{"compound": "HfSnGeSiO8", "space_group": "C2", "method": "DFT (PBE)", "remark": "doubtful: it includes the strain energy of another functional's geometry", "ΔHf [eV per atom]": -2.09}
{"compound": "NiCu4", "space_group": "R-3m", "method": "MACE-MPA-0 (machine-learned potential)", "ΔHf [eV per atom]": 0.00}
{"compound": "Ge2N2O", "space_group": "Cmc21", "method": "r2SCAN meta-GGA", "ΔHf [eV per atom]": -0.66}
{"compound": "ε-Cu3Sn", "space_group": "Pmmn", "method": "DFT (PBE)", "remark": "doubtful: it includes the strain energy of another functional's geometry", "ΔHf [eV per atom]": 0.04, "measured": "formation enthalpy = -32.8 kJ/mol (orthorhombic Cu3Ti type)"}
{"compound": "CoAgCu2Al6", "space_group": "P3m1", "method": "DFT (PBEsol)", "ΔHf [eV per atom]": -0.26}
{"compound": "BaPb2Zr2TiO9", "space_group": "P3m1", "method": "r2SCAN meta-GGA", "remark": "doubtful: it includes the strain energy of another functional's geometry", "ΔHf [eV per atom]": -2.98}
{"compound": "TiSiC2", "space_group": "R3m", "method": "DFT (PBEsol)", "ΔHf [eV per atom]": -0.07}
{"compound": "Sr3AlN3", "space_group": "P63/m", "method": "r2SCAN meta-GGA", "remark": "doubtful: it includes the strain energy of another functional's geometry", "ΔHf [eV per atom]": -1.01}
{"compound": "ordered RuGe0.5Si0.5", "space_group": "P21", "method": "MACE-MPA-0 (machine-learned potential)", "ΔHf [eV per atom]": -0.47}
{"compound": "spinel LiTi2O4", "space_group": "Fd-3m", "method": "r2SCAN meta-GGA", "remark": "doubtful: it includes the strain energy of another functional's geometry", "ΔHf [eV per atom]": -3.15}
{"compound": "ordered Hf0.8Ti0.2S2", "space_group": "C2/m", "system": "free-standing 2D crystal, 1-layer", "method": "PBE+D3(BJ)", "ΔHf [eV per atom]": -1.53}
{"compound": "Ni2AuIn2", "space_group": "P3m1", "method": "MACE-MPA-0 (machine-learned potential)", "ΔHf [eV per atom]": -0.16}